Calculated properties

| Formula | Symmetry | Functional | Result | measured |
|---|---|---|---|---|
| VFe | Pm-3m | r2SCAN | mass density 7.01 g/cm^3; atomization energy per atom 4.72 eV/atom; Fermi-level density of states 0.814 per eV per atom | - |
| CsPr5Ru9Ir3Si10Sb2 | Pmm2, orthorhombic | r2SCAN | mass density 8.20 g/cm^3; formation energy with respect to competing phases 37 meV/atom; Fermi-level density of states 0.46 per eV per atom | - |
| trititanium aluminide | P63/mmc, hexagonal | r2SCAN | mass density 4.28 g/cm^3; formation energy with respect to competing phases -41 meV/atom; atomization energy per atom 4.71 eV/atom; Fermi-level density of states 0.53 per eV per atom | density = 4.2 g/cm³ |
| Na2GeSe3 | Cmc21, orthorhombic | r2SCAN+rVV10 | mass density 3.48 g/cm^3; formation energy with respect to competing phases 45 meV/atom; atomization energy per atom 3.25 eV/atom | Na2GeSe3 (monoclinic, second modification): density = 3.76 g/cm³ (experimental density) |
| NiPdTe2Se2 | Pm, monoclinic | r2SCAN+rVV10 | mass density 7.60 g/cm^3; formation energy with respect to competing phases 41 meV/atom; atomization energy per atom 3.60 eV/atom; Fermi-level density of states 0.42 per eV per atom | - |
| BaPt4Sb6 | R-3, rhombohedral | r2SCAN+rVV10 | mass density 10.10 g/cm^3; formation energy with respect to competing phases 25 meV/atom; atomization energy per atom 4.64 eV/atom | - |
| ScHfN2 | R-3m, rhombohedral | PBEsol | mass density 9.28 g/cm^3; formation energy with respect to competing phases -3 meV/atom; Fermi-level density of states 0.22 per eV per atom | - |
| Bi4TiSi2O12 | I-42d, tetragonal | r2SCAN | mass density 6.54 g/cm^3; formation energy with respect to competing phases 24 meV/atom; atomization energy per atom 5.20 eV/atom | - |
| Ca3YCu3O6Cl2 | I4mm, tetragonal | r2SCAN+rVV10 | mass density 4.64 g/cm^3; formation energy with respect to competing phases 58 meV/atom; atomization energy per atom 5.20 eV/atom; Fermi-level density of states 0.11 per eV per atom | - |
| Zr4C3As | P63/mmc, hexagonal | PBEsol | mass density 6.89 g/cm^3; formation energy with respect to competing phases 0 meV/atom; Fermi-level density of states 0.31 per eV per atom | - |
| BiMgTaO6 | P42nm, tetragonal | r2SCAN+rVV10 | mass density 7.86 g/cm^3; formation energy with respect to competing phases 46 meV/atom; atomization energy per atom 5.60 eV/atom | - |
| ScNi4Si | Cmmm, orthorhombic | PBEsol | mass density 6.88 g/cm^3; Fermi-level density of states 0.64 per eV per atom | - |
| Cs2Sc6Te9 | P-62m | r2SCAN+rVV10 | mass density 4.94 g/cm^3; formation energy with respect to competing phases 14 meV/atom; atomization energy per atom 4.36 eV/atom; Fermi-level density of states 0.40 per eV per atom | - |
| Na3CuO2 | Ibam | r2SCAN | mass density 3.39 g/cm^3; formation energy with respect to competing phases 7 meV/atom; atomization energy per atom 3.37 eV/atom | - |
| 2H-niobium(IV) telluride | - | r2SCAN+rVV10 | mass density 7.02 g/cm^3; atomization energy per atom 4.47 eV/atom; Fermi-level density of states 0.471 per eV per atom | NbTe2 (hexagonal): density = 7.6 g/cm³ (298 K) |
| Ba2Zr2O5 | P4/mmm, tetragonal | r2SCAN | mass density 6.07 g/cm^3; formation energy with respect to competing phases 96 meV/atom; atomization energy per atom 6.52 eV/atom; Fermi-level density of states 0.06 per eV per atom | - |
| NdBCS | Cmce, orthorhombic | r2SCAN | mass density 5.54 g/cm^3; formation energy with respect to competing phases 26 meV/atom | - |
| ScHf6Pt7Ge7 | R3, rhombohedral | r2SCAN | mass density 12.24 g/cm^3; formation energy with respect to competing phases 16 meV/atom; atomization energy per atom 6.26 eV/atom; Fermi-level density of states 0.26 per eV per atom | - |
| arsenic anhydride | Pnma, orthorhombic | r2SCAN | mass density 4.55 g/cm^3; formation energy with respect to competing phases 372 meV/atom; atomization energy per atom 3.69 eV/atom | As2O5 (P212121): cohesive energy = 4.32 eV per atom; As2O5 (phase not stated): density = 4.32 g/cm³ (amorphous powder) |
| HfZrI8 | P2/c | r2SCAN | mass density 4.86 g/cm^3; formation energy with respect to competing phases 1 meV/atom; atomization energy per atom 3.28 eV/atom | - |
| Ba3Sc2O6 | I4/mmm, tetragonal | r2SCAN | mass density 5.38 g/cm^3; formation energy with respect to competing phases -11 meV/atom; atomization energy per atom 6.16 eV/atom | - |
| BaMgCu | P4/nmm, tetragonal | r2SCAN | mass density 4.11 g/cm^3; formation energy with respect to competing phases 79 meV/atom; atomization energy per atom 2.56 eV/atom; Fermi-level density of states 0.81 per eV per atom | - |
| ScNb3O6 | P6322, hexagonal | r2SCAN | mass density 5.87 g/cm^3; formation energy with respect to competing phases -42 meV/atom; atomization energy per atom 6.98 eV/atom | - |
| Ga2GeSe | I-42d, tetragonal | r2SCAN | mass density 5.08 g/cm^3; formation energy with respect to competing phases -8 meV/atom; atomization energy per atom 3.37 eV/atom | - |